First-principles data

We ran r²SCAN on orthorhombic CaMgCu (No. 57) and found that its density of states within about 0.4 eV of the Fermi level is 0.508 states/eV per atom, its shear modulus (Hill average) is 21.58 GPa, its Young's modulus (Hill average) is 55.16 GPa, its Poisson's ratio (Hill average) is 0.278, its longitudinal speed of sound in a polycrystal is 4.773 km/s and its transverse speed of sound in a polycrystal is 2.646 km/s.